compound  symmetry  case  theory  remark  principal ²⁷Al hyperfine coupling of smallest magnitude [MHz]  intermediate-magnitude principal component of A(²⁷Al) [MHz]  ²⁷Al principal hyperfine constant Aii (largest in magnitude) [MHz]
aluminum nitride (AlN)  -  complex formed by substitutional Mg on the Al site and substitutional Sc on the Al site, charge 0, spin 1/2, about Cs symmetry, nucleus: Al with 4 N at 1.87 to 1.90 Å, 1.9 Å from the atom with the most spin  HSE06 hybrid DFT  the isotropic part lacks core polarization  -22.7  -24.8  -25.7
α-alumina  R-3c, #167  substitutional Pt on the Al site, charge -1, spin 1, about C3 symmetry, nucleus: Al with 6 O at 1.81 to 1.99 Å, 3.59 Å from the atom with the most spin, mean of 3 alike  HSE06 hybrid DFT  the isotropic part lacks core polarization  0.74  1.20  2.42